Within PBEsol, potassium lanthanum titanium oxide (KLaTi2O6) (I-42m) is found to have a theoretical bandgap energy of 2.0 eV.

Within PBEsol, In3GaSb4 (Amm2) is found to have a Debye temperature from elastic constants of 200.7 K.